With r2SCAN on HSE06 geometries, we obtain for a vacancy of O next to a vacancy of O in MgO in Fm-3m (charge +1, spin 1/2, about D2h symmetry, nucleus: Mg with 4 O at 2.05 to 2.11 Å, 3.03 Å from the atom with the most spin, mean of 2 alike) (remark: the isotropic part lacks core polarization) an isotropic part of the ²⁵Mg hyperfine tensor of 18.5 MHz and an axial component b of the ²⁵Mg hyperfine tensor (A∥ = A_iso + 2b) of -1.65 MHz. With DD-PBE0 on HSE06 geometries, we obtain for Mg on Si's site next to interstitial H in β-Si3N4 in P63/m (charge 0, spin 1/2, about Cs symmetry, nucleus: Mg with 4 N at 1.92 to 2.07 Å and 1 H at 2.12 Å, part of the defect, 1.94 Å from the atom with the most spin) (remark: the isotropic part lacks core polarization) an isotropic part of the ²⁵Mg hyperfine tensor of 3.53 MHz and an axial component b of the ²⁵Mg hyperfine tensor (A∥ = A_iso + 2b) of -0.16 MHz. With r2SCAN on HSE06 geometries, we obtain for B on Si's site next to Mg on Si's site in α-quartz SiO2 in P3221 (charge -2, spin 1/2, about C1 symmetry, nucleus: Mg with 4 O at 1.87 to 2.00 Å, part of the defect, 2.0 Å from the atom with the most spin) (remark: the isotropic part lacks core polarization) an isotropic part of the ²⁵Mg hyperfine tensor of 2.98 MHz and an axial component b of the ²⁵Mg hyperfine tensor (A∥ = A_iso + 2b) of -0.21 MHz. Calculations on Mg on Si's site next to interstitial H in 4H-SiC in P63mc (4H polytype, charge +1, spin 1, on the quasi-cubic site of Si, about Cs symmetry, nucleus: Mg with 4 C at 2.10 to 2.16 Å, part of the defect, 2.13 Å from the atom with the most spin) with r2SCAN on HSE06 geometries (remark: the isotropic part lacks core polarization) yield an isotropic part of the ²⁵Mg hyperfine tensor of 6.81 MHz and an axial component b of the ²⁵Mg hyperfine tensor (A∥ = A_iso + 2b) of 1.37 MHz. With DD-PBE0 on HSE06 geometries, we obtain for F_O-Mg_In in bixbyite In2O3 in Ia-3 (charge +1, spin 1/2, on the In site with 6 O at a mean 2.18 Å, about C1 symmetry, nucleus: Mg with 5 O at 2.07 to 2.22 Å and 1 F at 2.14 Å, part of the defect, 2.22 Å from the atom with the most spin) (remark: the isotropic part lacks core polarization) an isotropic part of the ²⁵Mg hyperfine tensor of 1.72 MHz and an axial component b of the ²⁵Mg hyperfine tensor (A∥ = A_iso + 2b) of -0.22 MHz.